Formula & Space group & System & Functional & Remark & Result \\
\hline
ordered Cd$_{0.8}$Zn$_{0.2}$Te & R3m, no. 160 & point defect Sm$_{Cd}$, site 3a: 0 0 0 & HSE & 4f levels left out & (0/+1) donor level above the valence band 1.56 eV; (0/+1) donor level below the conduction band 0.01 eV \\
double perovskite calcium orthotellurate & - & point defect Nd$_{Ca}$, 4e (0.23, 0.05, 0.74) & HSE & 4f levels left out & (−1/+1) transition level above the valence band 4.45 eV; (−1/+1) transition level below the conduction band 1.00 eV \\
β-TaON & P21/c & W on Ta's site & r2SCAN with HSE06 band edges & - & full width at half maximum of the emission band at 300 K for hole capture at charge 0 0.45 eV \\
Ni$_2$HfTe$_3$ & P2$_1$/m, no. 11 & - & r2SCAN+rVV10 & - & layer thickness d (between outermost atomic centres) 3.81 Å; bulk layer spacing d 6.76 Å; shortest interlayer contact 3.90 Å \\